{"formula": "Ba₄O₁₀Zr₃", "sg": "I4/mmm, tetragonal", "xc": "r2SCAN", "formation energy [eV/atom]": -3.52}
{"formula": "Co₃HgMg₄O₃₂P₈Sr₄", "sg": "P1, triclinic", "xc": "r²SCAN+U", "formation energy [eV/atom]": -2.69}
{"formula": "MgNiSi₃", "sg": "Cmmm, orthorhombic", "xc": "r2SCAN", "formation energy [eV/atom]": -0.20}
{"formula": "Cu16ScAl15Se24S8", "sg": "P1", "xc": "B3LYP", "formation energy [eV/atom]": -0.98}
{"formula": "Sc5S6", "sg": "C2/m", "xc": "r²SCAN+rVV10", "formation energy [eV/atom]": -2.25}
{"formula": "Hf2ZrIrN", "sg": "Cmcm", "xc": "r2SCAN", "formation energy [eV/atom]": -1.31}
{"formula": "OZr₃", "sg": "P6₃22, hexagonal", "xc": "r2SCAN", "formation energy [eV/atom]": -1.51}
{"formula": "rhombohedral Sb2Te3", "sg": "R-3m", "experiment": "formation enthalpy -56.5 kJ/mol, or -0.117 eV/atom (rhombohedral, 298 K)", "xc": "r²SCAN+U+rVV10", "formation energy [eV/atom]": -0.13}
{"formula": "Al₃₁Bi₁₆NbSb₁₆", "sg": "C2, monoclinic", "xc": "r²SCAN+rVV10", "formation energy [eV/atom]": -0.07}
{"formula": "Zn2NiTa2O8", "sg": "C2/c", "xc": "r²SCAN+U", "formation energy [eV/atom]": -2.45}
{"formula": "BaPt2SnSb", "sg": "P21/m", "xc": "r2SCAN", "formation energy [eV/atom]": -0.90}
{"formula": "Ag₂BeS₄Sn", "sg": "I4̄, tetragonal", "xc": "r2SCAN", "formation energy [eV/atom]": -0.55}
{"formula": "InNi₄", "sg": "I4/m, tetragonal", "xc": "r2SCAN", "formation energy [eV/atom]": 0.00}
{"formula": "Sr2CuTeO6", "sg": "I4/m", "xc": "r²SCAN+U", "formation energy [eV/atom]": -2.12}
{"formula": "S₁₀Ta₄Ti", "sg": "R3m, rhombohedral", "xc": "r2SCAN", "formation energy [eV/atom]": -1.23}
{"formula": "RhSiSr", "sg": "P4/nmm, tetragonal", "xc": "r2SCAN", "formation energy [eV/atom]": -0.85}